First-principles data

| Compound | System | Theory | Remark | Total spin population on the C atoms [electrons] | Total spin population on the F atoms [electrons] | Total spin population on the Si atoms [electrons] |
|---|---|---|---|---|---|---|
| 4H-SiC | F substitutional on C, 4H polytype, quasi-cubic carbon site, +2 charge state, spin-1/2, approximately Cs symmetry | HSE06 | this charge is never the stable one | 0.20 | 0.12 | 0.68 |